Simulation summary

Task: estimate the PBEsol on rescaled r2SCAN geometries result for cleavage along the (111) plane of cubic PdCu (Pm$\bar{3}$m, cubic) (cleaved between atomic layers 0.86 Å apart, one surface Cu-terminated and the other Pd-terminated) (remark: not checked against measurements).
Answer: relaxed W$_{sep}$ (1×1 cell, total for the two surfaces) 4.11 J m-2, ideal work of separation W$_{sep}$ to create two unrelaxed surfaces 4.29 J m-2 and maximum traction under rigid separation (estimated at the r2SCAN peak-traction opening) 25.5 GPa

Q: What does r2SCAN+rVV10 on r2SCAN geometries give for cleavage along the (101) plane of tetragonal Al$_{3}$V (I4/mmm, tetragonal) (D0_22 structure, stepped cleavage in a 4.89 × 7.21 Å cell, γ = 74°) (remark: not checked against measurements; r2SCAN probably overstates the clean faces' magnetism)?
A: The relaxed cleavage energy (sum over both faces, most stable structure found in r2SCAN) is 4.16 J m-2.

Task: estimate the PBEsol on rescaled r2SCAN geometries result for cleavage through a sheet of interstitial H in the (111) plane of Rh (Fm-3m) (5.33 H per nm² or 1 per 3 primitive cells of the plane, neutral cell, cut between atomic planes 2.19 Å apart) (remark: not checked against measurements; may be of another magnetic state).
Answer: relaxed W$_{sep}$ (total for the two surfaces) 4.23 J m-2

Q: What does HSE06 on r2SCAN geometries give for cleavage along the (110) plane of cubic CdSe (F$\bar{4}$3m, cubic) (both surfaces Cd–Se terminated, initial interplanar distance 2.17 Å at the cleavage plane) (remark: not checked against measurements)?
A: The relaxed W$_{sep}$ (1×1 cell, total for the two surfaces) is 0.636 J m-2.

Q: What does PBEsol on rescaled r2SCAN geometries give for cleavage along the (10$\bar{1}$0) plane of trigonal SiO$_{2}$ (P3$_{1}$21, trigonal) (α-quartz structure, a corrugated cut whose sides interlock by 1.15 Å, with O outermost on both sides, reconstructed in a cell of 7.31 × 7.31 Å at 96°) (remark: not checked against measurements; the slab may have begun to change phase, so it may depend on the thickness; may depend on the slab's thickness)?
A: The relaxed cleavage energy (sum over both faces, most stable structure found in r2SCAN) is 1.58 J m-2.

Q: What does RPBE on rescaled r2SCAN geometries give for cleavage through a sheet of Cu on Mo sites in the (100) plane of Mo (Im-3m) (2.52 Cu per nm² or 1 per 4 primitive cells of the plane, neutral cell, cut between atomic planes 1.58 Å apart) (remark: not checked against measurements; may be of another magnetic state)?
A: The relaxed W$_{sep}$ (total for the two surfaces) is 5.20 J m-2.

Q: What does r2SCAN+rVV10 on r2SCAN geometries give for cleavage along the (100) plane of cubic HfC (Fm$\bar{3}$m, cubic) (both surfaces Hf–C terminated, initial interplanar distance 2.32 Å at the cleavage plane) (remark: not checked against measurements)?
A: The relaxed W$_{sep}$ (1×1 cell, total for the two surfaces) is 4.30 J m-2, the ideal work of separation W$_{sep}$ to create two unrelaxed surfaces is 4.51 J m-2 and the maximum traction under rigid separation (estimated at the r2SCAN peak-traction opening) is 32.0 GPa.

Q: What does r2SCAN give for cleavage on the (10-10) plane of MoC (P-6m2) (WC-type structure, with a stepped cut in a cell of 5.64 × 5.82 Å) (remark: not checked against measurements)?
A: The relaxed cleavage energy (sum over both faces, most stable structure found in r2SCAN) is 6.09 J m-2.

Q: What does HSE06 on r2SCAN geometries give for cleavage on the (211) plane of ScN (Fm-3m) (cut between atomic planes 0.92 Å apart, with Sc and N outermost on both sides) (remark: not checked against measurements; may depend on the slab's thickness)?
A: The relaxed W$_{sep}$ (1×1 cell, total for the two surfaces) is 7.12 J m-2.

Task: estimate the PBEsol on rescaled r2SCAN geometries result for cleavage on the (10-11) plane of Y (P63/mmc) (cut between atomic planes 2.32 Å apart) (remark: not checked against measurements).
Answer: relaxed W$_{sep}$ (1×1 cell, total for the two surfaces) 2.19 J m-2, ideal work of separation W$_{sep}$ to create two unrelaxed surfaces 2.25 J m-2 and maximum traction under rigid separation (estimated at the r2SCAN peak-traction opening) 9.25 GPa

Task: estimate the r2SCAN result for cleavage on the (001) plane of Pt2Si (I4/mmm) (cut between atomic planes 1.49 Å apart, with Si outermost on one side and Pt on the other) (remark: not checked against measurements).
Answer: relaxed W$_{sep}$ (1×1 cell, total for the two surfaces) 3.77 J m-2, ideal work of separation W$_{sep}$ to create two unrelaxed surfaces 3.93 J m-2, maximum traction under rigid separation 27.3 GPa, opening δ at σ$_{max}$ 0.6 angstrom and unrelaxed work of separation per bond broken 0.64 eV

Q: What does PBEsol on rescaled r2SCAN geometries give for cleavage along the (111) plane of tetragonal TiO$_{2}$ (P4$_{2}$/mnm, tetragonal) (rutile-type, stepped cut in a 5.46 × 10.69 Å cell at 102°) (remark: not checked against measurements; may depend on the slab's thickness; the clean faces are a reconstruction, which may need heat to form)?
A: The relaxed cleavage energy (sum over both faces, most stable structure found in r2SCAN) is 2.13 J m-2.